Simulation summary

Calculations on LiGa(NH2)4 [P21] with r2SCAN+rVV10 yield a pressure coefficient of the highest-frequency mode of 9.8 cm-1/GPa, a Grüneisen parameter of the highest-frequency mode of 0.04 and a bulk modulus of 16 GPa.
Calculations on K2Li14O14Pb3 [Immm, #71] with r²SCAN yield an rms displacement of Pb along the a axis at 298 K of 0.064 angstrom, a square root of the b-axis mean-square displacement of Pb at 298 K of 0.070 angstrom, a square root of the c-axis mean-square displacement (MSD) of Pb at 298 K of 0.065 angstrom, an rms displacement of O along the a axis at 298 K of 0.083 angstrom, a square root of the b-axis mean-square displacement of O at 298 K of 0.093 angstrom and a square root of the c-axis mean-square displacement (MSD) of O at 298 K of 0.094 angstrom.
Calculations on CdBe2Se3 [Fdd2] (at 600 K) with r²SCAN yield a κ_L,a of 3.1 W/mK, a b-axis lattice thermal conductivity of 3.0 W/mK and a LTC along the c-axis of 3.0 W/mK.
Calculations on half-Heusler AuHoSn with HSE yield an intrinsic Seebeck coefficient at 300 K of 3 μV K⁻¹, an intrinsic Seebeck coefficient at 600 K of -5 μV K⁻¹ and an intrinsic Seebeck coefficient at 900 K of -5 μV K⁻¹.